Computed values

We ran rev-vdW-DF2//r2SCAN+rVV10 on the reaction O-H* + Ru(EtCp)2 → O-Ru(EtCp)* + EtCpH (Ru(EtCp)2 = bis(ethylcyclopentadienyl)ruthenium) at a full inhibitor layer of ethanol (bound by EtOH + OH* → C2H5O* + H2O; 5.4 per nm²), less one molecule per cell, on a-Al2O3 (7.2 OH/nm²) (1.11 nm² surface unit cell) (remark: not checked against measurements; one patch of a glass that a learned potential made; the slab has a lower form) and found that its reaction energy (from the separated reactants to the adsorbed products) is 1.75 eV and its reaction energy (from the separated reactants to the separated products) is 2.20 eV. When the reaction N2H4* → NH2NH* + H* on Ir(111) precovered with 7.8 NH per nm² (1.03 nm² cell) is calculated with r2SCAN+rVV10//rev-vdW-DF2 (remark: not checked against measurements; the layer rearranges into a higher form than its reference, and a lower one may exist), the reaction energy (each species adsorbed separately) is -0.14 eV. When the reaction O-H* + HfCl4 → O-HfCl3* + HCl at a full inhibitor layer of butanethiol (bound by BuSH + OH* → C4H9S* + H2O; 3.0 per nm²), less one molecule per cell, on monoclinic ZrO2(-111), hydroxylated (4.5 bridging OH per nm²) (1.33 nm² surface unit cell) is calculated with HSE06-D3(BJ)//r2SCAN+rVV10 (remark: not checked against measurements), the reaction energy (from the separated reactants to the separated products) is -1.77 eV. We ran RPBE//r2SCAN+rVV10 on the reaction PhCOOH → C7H5O2* + H* (by O-H scission; PhCOOH = benzoic acid) on pristine Cu(111) (0.88 nm² surface unit cell) (remark: not checked against measurements) and found that its reaction energy (from the separated reactants to the adsorbed products, with the surface annealed) is 0.11 eV. When the dissociation of adsorbed CH3CH(CH3)OH into adsorbed CH3C(CH3)OH and H on Co(0001) is calculated with RPBE//rev-vdW-DF2 (remark: not checked against measurements), the reaction energy (each species adsorbed separately) is 0.75 eV. We ran rev-vdW-DF2//r2SCAN+rVV10 on the reaction Ru(tmm)(CO)3 → Ru(tmm)(CO)3* (between the inhibitors; Ru(tmm)(CO)3 = tricarbonyl(trimethylenemethane)ruthenium) at a full inhibitor layer of acetylacetone (enol) (bound by Hacac → C5H7O2* + ½ H2; 2.5 per nm²), less one molecule per cell, on pristine Ru(0001) (1.57 nm² surface unit cell) (remark: not checked against measurements) and found that its reaction energy (from the separated reactants to the adsorbed products) is -2.18 eV. We ran rev-vdW-DF2//r2SCAN+rVV10 on the reaction O-H* + Hf(NMe2)4 → O-Hf(NMe2)3* + HNMe2 (Hf(NMe2)4 = tetrakis(dimethylamido)hafnium) on disordered RuO2 layer on Ru(0001), with 3.8 OH per nm² (a model of ruthenium's native oxide) (1.57 nm² surface unit cell) (remark: not checked against measurements; its electronic state is in doubt; one patch of a glass that a learned potential made) and found that its reaction energy (from the separated reactants to the adsorbed products) is -2.98 eV, its reaction energy (from the separated reactants to the separated products) is -2.30 eV and its desorption energy of the gaseous product is 0.68 eV. We ran rev-vdW-DF2 on the dissociation step c-CH(SiH3)CHCHCHCH(ad) → c-C5H5(ad) + SiH3(ad) on the Si-terminated (011) face of MnP-structured RhSi (axis convention b < a < c) (remark: not checked against measurements; a pose with a barely broken bond is lower) and found that its reaction energy (each species adsorbed separately) is -0.31 eV. We ran RPBE//rev-vdW-DF2 on the reaction MoH(Cp)* → MoH* + (Cp)* on Mo(111) (remark: this method puts whole depositions too far uphill) and found that its reaction energy (each species adsorbed separately) is 0.43 eV. When the etch step *Ti + *OH + HF(g) → *Ti-F + H2O(g) (HF turning OH into H2O; once the site has reacted with 1 HF) on bare anatase TiO2(101) (1.16 nm² cell) is calculated with HSE06-D3(BJ)//r2SCAN+rVV10 (remark: not checked against measurements; other bonds change too), the reaction energy (from the separated reactants to the separated products, at the best site found) is -0.28 eV. When the reaction Mg-O-H* + HfCl4 → Mg-O-HfCl3* + HCl (next cycle's ligand exchange; following O-H* + MgCp2 → O-Mg(C5H5)* + CpH and then O-Mg(C5H5)* + H2O → O-Mg(OH)* + CpH; the grafted Mg is bonded to two O and one OH of the surface) on α-cristobalite SiO2(101) with 4.9 single silanols per nm² (1.63 nm² cell) is calculated with ωB97M-V//r2SCAN+rVV10 (remark: not checked against measurements; the reference surface relaxed to a lower form), the reaction energy (from the separated reactants to the separated products, at the best site found) is -0.27 eV. We ran optB88-vdW//rev-vdW-DF2 on HCO* → CO* + H* on the Sc/Si-terminated ScSi(010) surface (lattice constants c < a < b) (remark: not checked against measurements; the program warned about an electronic state) and found that its reaction energy (each species adsorbed separately) is 0.00 eV. When the reaction Nb(N(CH3)2)4* → Nb(N(CH3)2)3* + N(CH3)2* on Si-terminated NbSi2(10-12) is calculated with RPBE//rev-vdW-DF2 (remark: this method puts whole depositions too far uphill), the reaction energy (each species adsorbed separately) is -2.11 eV. We ran optB88-vdW//rev-vdW-DF2 on Al(CH3)3I* → Al(CH3)2I* + CH3* on Al-terminated θ-CuAl2(001) (remark: this method puts whole depositions too far uphill) and found that its reaction energy (each species adsorbed separately) is -0.50 eV. We ran HSE06-D3(BJ)//r2SCAN+rVV10 on the etch step (*Ge)2SiF2 → the surface without it + SiF2(g) (SiF2 leaving; once the site has reacted with 1 F2; Ge in place of three of the site's Si neighbours) on (2×1)-reconstructed Si(100) carrying one F on every dimer atom (surface unit cell of 1.18 nm²) (remark: r2SCAN+rVV10 missed its lab check on desorption) and found that its reaction energy (to the separated products) is 2.97 eV and its desorption energy of the gaseous product is 0.44 eV. When the reaction Ru(tmm)(CO)3 → Ru(tmm)(CO)2* + CO (Ru(tmm)(CO)3 = tricarbonyl(trimethylenemethane)ruthenium) at a full inhibitor layer of acetic acid (bound by AcOH + OH* → C2H3O2* + H2O; 3.9 per nm²) on a-Ta2O5 (4.7 OH/nm²) (1.27 nm² surface unit cell) is calculated with rev-vdW-DF2//r2SCAN+rVV10 (remark: not checked against measurements; one patch of a glass that a learned potential made; the reference layer relaxed to a lower form; the separated products may be too high; the slab has a lower form), the reaction energy (from the separated reactants to the separated products) is 0.84 eV. When the reaction Ti(N(CH3)2)2(NH)Cl2* → Ti(N(CH3)2)2(HCl)NCl* on N/Ti-terminated TiN(100) is calculated with optB88-vdW//rev-vdW-DF2 (remark: this method puts whole depositions too far uphill), the reaction energy (each species adsorbed separately) is 1.72 eV. We ran rev-vdW-DF2 on the reaction cyclo[CH(SiCl)CHCHCHCH]* → (Cp)* + SiCl* on Co/Si-terminated CoSi2(110) (remark: not checked against measurements) and found that its reaction energy (each species adsorbed separately) is -0.34 eV. When the decomposition of SiHCl2* into SiCl2* and H* over Si/Ti-terminated TiSi2(131) in the C54 phase (lattice constants ordered a < b < c) is calculated with rev-vdW-DF2 (remark: not checked against measurements), the reaction energy (each species adsorbed separately) is -0.32 eV. When the loss of one F atom from adsorbed SiF2 to the Co/Si-terminated CoSi(100) surface, leaving SiF* and F* is calculated with RPBE//rev-vdW-DF2 (remark: not checked against measurements), the reaction energy (each species adsorbed separately) is 0.63 eV. When the reaction Si-N + H2S → Si-SH + H-N of one molecule with one Si-N bond in amorphous SiCN:H with a hydrogen content of 39 at.% (simulation cell Si36N22C28H54) (at one 1.79 Å bond selected for low product energy, attacked Si coordinated by 4 N, leaving N by 3 Si, Si–N–Si angles of 112° and 127° to the breaking bond) is calculated with rev-vdW-DF2 on r2SCAN+rVV10 geometries (remark: the same calculation in r2SCAN+rVV10 missed its lab check on reaction energies; the glass is a bond-switching model), the reaction energy (from the free gas and the empty glass, negative if favourable) is -1.05 eV. When AlH(CH3)2* -> Al(CH3)2* + H* on γ-TiAl(110) with Al termination is calculated with RPBE//rev-vdW-DF2 (remark: this method puts whole depositions too far uphill), the reaction energy (each species adsorbed separately) is -0.26 eV. We ran rev-vdW-DF2 on loss of one H atom from adsorbed CH3CHCH3 to the surface, forming CH3CCH3* and H*, on Si-terminated WSi2(112) in the tetragonal phase (remark: not checked against measurements) and found that its reaction energy (each species adsorbed separately) is 0.54 eV. When the reaction B-O + NH3 → B-NH2 + H-O of one molecule with one B-O bond in BSG (Si30B8O72, B:Si = 4:15) (mean value for 3 representative bonds) is calculated with r2SCAN on r2SCAN+rVV10 geometries (remark: the same calculation in r2SCAN+rVV10 missed its lab check on reaction energies; the glass is a bond-switching model), the reaction energy (from the free gas and the empty glass, negative if favourable) is 0.42 eV. When CH2C(O)CHCHCHCH* + O* → CH2C(O)CHCCHCH* + OH* on Rh(111) is calculated with RPBE//rev-vdW-DF2 (remark: not checked against measurements), the reaction energy (each species adsorbed separately) is 0.30 eV. We ran rev-vdW-DF2 on F* + SiH4* → HF* + SiH3* on Si-terminated Mo3Si(110) (remark: not checked against measurements) and found that its reaction energy (each species adsorbed separately) is 1.17 eV. When CH2NCH* dissociation to CH2N* + CH* over the Ru/Si-terminated CsCl-type RuSi(110) slab is calculated with rev-vdW-DF2 (remark: not checked against measurements), the reaction energy (each species adsorbed separately) is -0.49 eV. When the reaction SiH(NMe2)3 → Si(NMe2)3* + H* (SiH(NMe2)3 = tris(dimethylamino)silane) at a full inhibitor layer of aniline (bound by aniline → C6H6N* + ½ H2; 2.0 per nm²), less one molecule per cell, on pristine W(110) (1.48 nm² surface unit cell) is calculated with r2SCAN+rVV10 (remark: not checked against measurements), the reaction energy (from the separated reactants to the adsorbed products) is -2.90 eV. We ran r2SCAN on r2SCAN+rVV10 geometries on the reaction Sn-O + HF → Sn-F + H-O of one molecule with one Sn-O bond in amorphous SnO2 network (attack on Sn bonded to 6 O, cleaving one typical 2.02 Å bond to O that links 3 Sn, at 123° and 139° to that bond) (remark: the same calculation in r2SCAN+rVV10 missed its lab check on reaction energies; a learned potential made the glass; other bonds change too; the search is unsure in glasses with a metal; the molecule splits at another bond first; the attacked bond doesn't fully break) and found that its reaction energy (from the free gas and the empty glass, negative if favourable) is 0.11 eV. When the etch step CHF3(g) → CHF2 (near the surface, with no covalent bond to it) + F (on 1 Ni) (CHF3 breaking its C-F bond) on bare NiO(100) (1.38 nm² cell) is calculated with HSE06-D3(BJ)//r2SCAN+rVV10 (remark: not checked against measurements; its electronic state is in doubt; no Hubbard U), the reaction energy (from the separated reactants to the product) is 3.10 eV. When the reaction Hf(N(CH3)2)2* → Hf(CH3NCH2)(N(CH3)2)* + H* on Hf/N-terminated HfN(100) is calculated with RPBE//rev-vdW-DF2 (remark: this method puts whole depositions too far uphill; the program warned about an electronic state), the reaction energy (each species adsorbed separately) is -0.31 eV. When the reaction Si-O + H2 → Si-H + H-O of one molecule with one Si-O bond in amorphous SiOCN with 11 at.% H (Si40O40N18C10H14 model) (mean value for 3 representative bonds) is calculated with rev-vdW-DF2 on r2SCAN+rVV10 geometries (remark: the same calculation in r2SCAN+rVV10 missed its lab check on reaction energies; the glass is a bond-switching model; at some sites the attacked bond doesn't fully break), the reaction energy (from the free gas and the empty glass, negative if favourable) is 1.97 eV.